amorphous InGaZnO4, O atom (bonded to 2 In and 1 Ga; to 2 In, 1 Ga and 1 Zn without the defect; 3.62 Å from the defect) at interstitial H (charge +1; as a hydroxyl; nearest metals Ga at 2.4 Å, In at 2.6 Å, Ga at 2.8 Å, Ga at 2.9 Å and Zn at 3.0 Å) | r2SCAN meta-GGA (remark: not checked against measurements; a learned potential made the glass; includes a lasting rearrangement of the glass; without the cell's charged background, about 0.2 eV higher per unit of positive charge; with the core hole its sign may differ) | initial-state O 1s binding-energy shift (relative to its element's mean in the defect-free film): 0.27 eV | initial-state O 1s binding-energy shift (relative to the same atom without the defect): 0.55 eV